Calculated properties

Na3La3Mo20S46 (P1) by r2SCAN+rVV10 -> net magnetic moment 0.00 μB per atom
BeSc2S4 (Pnma) by r2SCAN meta-GGA -> net magnetic moment 0.00 μB per atom
tetragonal PbTiO3 by r2SCAN meta-GGA -> net magnetic moment 0.00 μB per atom
Na4LiTlSe4 (I222) by HSE06 hybrid DFT -> net magnetic moment 0.00 μB per atom